Simulation summary

| Crystal | Space group | Theory | RI at 589 nm (polarization ⊥ c) | nc(589 nm) |
|---|---|---|---|---|
| Cs2RbAu3 | P4/mmm | r²SCAN shifted to the HSE06 gap+SOC | 3.11 | 3.19 |